{"formula": "AuNi3", "sg": "No. 139", "case": "Li substituting for Ni (site 1 of 2), with 16.7% lithium", "xc": "LDA", "average DOS within approximately ±0.4 eV of the Fermi level [states/eV per atom]": 1.444, "spin polarization ratio near the Fermi energy [%]": -31.82, "net magnetic moment of the simulation cell (spin only) [μB]": 1.683, "maximum local spin moment [μB]": 0.356}